Formula	Symmetry	Method	Result
Na5VO5	Pbcm	DFT (r2SCAN)	K$_0$ 51 GPa
potassium tritelluride (K$_2$Te$_3$)	Pnma	r2SCAN+rVV10	C44 9.9 GPa; C55 16.0 GPa; C66 8.3 GPa
RbKGeI4	No. 107	r2SCAN+rVV10 shifted to the HSE06 gap	static index of refraction (electronic only) 2.52; ion-clamped dielectric constant 6.34; RI at 589 nm 2.81; birefringence Δn at long wavelengths 0.561; optical birefringence at 589 nm 0.782; photon energy hν at the 1 per micron onset of direct absorption 1.24 eV
AuBa$_4$Te$_3$	Pmmm	r2SCAN+rVV10	mean Bader basin volume V$_{Bader}$ of Ba 30.0 Å3; mean Bader basin volume V$_{Bader}$ of Au 48.8 Å3; mean Bader basin volume V$_{Bader}$ of Te 55.1 Å3
nickel trichloride (NiCl$_3$)	P312	r2SCAN+U+rVV10	hull distance 140 meV/atom; ρ$_{calc}$ 3.26 g/cm³
FeKO$_4$P	P2$_1$/c	r2SCAN+U	electron effective mass m* 12.00 m₀
DyPd2Si2	No. 139	DFT (r2SCAN)	mean Bader effective charge Q$_B$ of Dy 1.68 e; mean Bader effective charge Q$_B$ of Pd -0.83 e; mean Bader effective charge Q$_B$ of Si -0.01 e
AsLaNiPdSb	P4/nmm	DFT (r2SCAN)	5d orbital population per La atom (occupied states) 2.2; barycentre of the filled part of the La 5d band referenced to the Fermi energy -3.00 eV; 4f orbital population per La atom (occupied states) 0.2; barycentre of the filled part of the La 4f band referenced to the Fermi energy -2.00 eV; 3d orbital population per Ni atom (occupied states) 8.9; barycentre of the filled part of the Ni 3d band referenced to the Fermi energy -2.28 eV
TiCr5P3	P21/m	DFT (r2SCAN)	mean Bader basin volume V$_{Bader}$ of Ti 10.7 Å3; mean Bader basin volume V$_{Bader}$ of Cr 10.5 Å3; mean Bader basin volume V$_{Bader}$ of P 17.5 Å3
Br$_4$F$_2$K$_2$Nb	C2/m	r2SCAN+rVV10	computed VBM–CBM gap 1.4 eV
CsFe$_4$KS$_6$	Amm2	hybrid DFT (HSE06)	computed minimum direct band gap 2.48 eV
Au$_4$CuPd$_5$	P4/mmm	DFT (r2SCAN)	bare intraband plasma frequency ħω_p 6.36 eV; smallest eigenvalue of the unscreened plasma frequency tensor 5.69 eV; plasmonic quality factor −ε$_1$/ε$_2$ at 633 nm 0.47; total solar absorptance of an opaque surface 34 %; T$_{vis}$ of a 10 nm film 29 %; spectral extent of optical hyperbolicity 0.00 eV